Calculated properties

ωB97M-V//ωB97X-D3(BJ) run on gaseous La(iPrCp)3, name: tris(isopropylcyclopentadienyl)lanthanum finished: La 5d share of the extra electron's orbital in the rearranged anion = 65 %, La 6s share of the extra electron's orbital in the rearranged anion = 16 %, C 2p share of the extra electron's orbital in the rearranged anion = 14 %, root-mean-square radius of the extra electron's orbital in the rearranged anion = 2.5 Å